DFT results

Compound  Symmetry  Theory  Result
Dy2Hf2Mo7O28  C2/c  r²SCAN  average net Bader charge per Dy atom 2.35 e; average net Bader charge per Hf atom 2.80 e; average net Bader charge per Mo atom 2.77 e; average net Bader charge per O atom -1.06 e
VMnFe2  F-43m  r²SCAN  average net Bader charge per V atom 0.77 e; average net Bader charge per Mn atom -0.11 e; average net Bader charge per Fe atom -0.33 e
Zr2CoP  Amm2  r²SCAN  average net Bader charge per Zr atom 1.45 e; average net Bader charge per Co atom -1.16 e; average net Bader charge per P atom -1.73 e
Ba3Ga2SnSi  Imm2  r²SCAN  average net Bader charge per Ba atom 1.18 e; average net Bader charge per Ga atom -0.50 e; average net Bader charge per Sn atom -1.23 e; average net Bader charge per Si atom -1.31 e
Ba2CoRuO6  I4/mmm  r2SCAN+U  average net Bader charge per Ba atom 1.60 e; average net Bader charge per Co atom 1.55 e; average net Bader charge per Ru atom 2.14 e; average net Bader charge per O atom -1.15 e
Pt3AuZn2  P4/mmm  r²SCAN  average net Bader charge per Pt atom -0.47 e; average net Bader charge per Au atom 0.03 e; average net Bader charge per Zn atom 0.69 e
Mg2Rh5B2As  P4/mbm  r²SCAN  average net Bader charge per Mg atom 1.64 e; average net Bader charge per Rh atom -0.62 e; average net Bader charge per B atom -0.06 e; average net Bader charge per As atom -0.08 e
CaF2-type PtGa2  -  r²SCAN  average net Bader charge per Pt atom -1.40 e; average net Bader charge per Ga atom 0.70 e